Relaxed structures from a DFT study of the reaction Al(C2H5)3* → Al(C2H5)2* + C2H5* on Al/Sc-terminated Al3Sc(111) precovered with 3.4 N(CH3)2 per nm²

They can include metastable forms and reference structures, such as a clean host or a free molecule. Learned potentials proposed many of the starting structures, and made any amorphous part.

A slab (Al48C8H24N4Sc16), relaxed in rev-vdW-DF2 with the first 32 atoms held:
100
Lattice="11.5808 0 0 -5.7904 10.0292 0 0 0 27.5" pbc="T T F"
Sc 0 0 6
Al 2.895 0 6
Sc 5.79 0 6
Al 8.686 0 6
Al -1.448 2.507 6
Al 1.448 2.507 6
Al 4.343 2.507 6
Al 7.238 2.507 6
Sc -2.895 5.015 6
Al 0 5.015 6
Sc 2.895 5.015 6
Al 5.79 5.015 6
Al -4.343 7.522 6
Al -1.448 7.522 6
Al 1.448 7.522 6
Al 4.343 7.522 6
Al 1.448 0.836 8.364
Al 4.343 0.836 8.364
Al 7.238 0.836 8.364
Al 10.133 0.836 8.364
Sc 0 3.343 8.364
Al 2.895 3.343 8.364
Sc 5.79 3.343 8.364
Al 8.686 3.343 8.364
Al -1.448 5.85 8.364
Al 1.448 5.85 8.364
Al 4.343 5.85 8.364
Al 7.238 5.85 8.364
Sc -2.895 8.358 8.364
Al 0 8.358 8.364
Sc 2.895 8.358 8.364
Al 5.79 8.358 8.364
Sc 2.938 1.7 10.629
Al 1.438 4.182 10.721
Al 4.412 4.157 10.744
Al -2.904 6.649 10.715
Al 2.891 6.697 10.687
Al -1.444 9.227 10.739
Al 4.388 9.236 10.734
Al 0.033 1.683 10.845
Al 5.821 1.692 10.796
Sc 8.737 1.713 10.761
Al -1.428 4.212 10.773
Al 7.25 4.187 10.804
Sc 0.001 6.713 10.792
Sc 5.789 6.708 10.787
Al 1.475 9.181 10.778
Al -4.312 9.187 10.869
Al -1.68 7.552 12.948
Al 2.904 9.974 12.947
Al 2.964 0.05 13.03
Al 1.56 2.54 12.982
Sc 2.909 4.991 12.999
Al 4.112 7.522 13.007
Al 7.164 2.46 13.148
Al 5.74 4.947 13.14
Al 0.067 4.933 13.152
Sc 0.04 9.924 13.243
Al 4.367 2.491 13.289
Al -1.287 2.561 13.336
Sc 8.649 4.963 13.443
Al 7.208 7.503 13.388
Al 1.399 7.39 13.453
Sc 5.791 10.02 13.47
N -0.832 1.55 14.988
N 0.733 8.502 14.968
N 6.577 8.471 15.018
H -1.223 7.661 15.248
H 8.667 1.233 15.321
H 1.265 1.874 15.35
H 4.733 7.388 15.272
H 2.742 9.075 15.371
H -3.128 9.414 15.446
N 8.424 4.744 15.489
H 6.417 4.108 15.733
C 0.286 1.994 15.847
H -1.137 5.321 15.75
C -0.361 8.025 15.83
C 9.593 1.404 15.889
C 5.562 7.813 15.863
C 1.818 8.832 15.909
C -3.931 8.859 15.956
H 0.195 3.058 16.137
C 7.311 4.34 16.329
C -2.041 5.111 16.344
H 6.001 6.98 16.444
H -3.482 7.966 16.434
H 9.445 2.319 16.487
H -0.023 7.196 16.481
H -0.724 8.841 16.484
H 1.542 9.695 16.544
H 9.739 0.562 16.59
H 2.032 7.973 16.578
H 5.126 8.534 16.581
H 0.31 1.387 16.769
H -4.332 9.502 16.759
H 7.561 3.442 16.934
H -2.268 6.01 16.956
H -1.787 4.302 17.062
H 7.045 5.137 17.056
